First-principles data

Compound & Space group & Theory & Result \\
\hline
MgHg3Te4 & P-4m2 & HSE06 & calculated minimum direct band gap 0.629 eV \\
La$_2$Sn$_2$S$_3$OCl$_2$ & Pm & HSE06 & calculated minimum direct band gap 2.455 eV; direction-averaged hole mass m$_h$ (harmonic mean) 1.484 m_e \\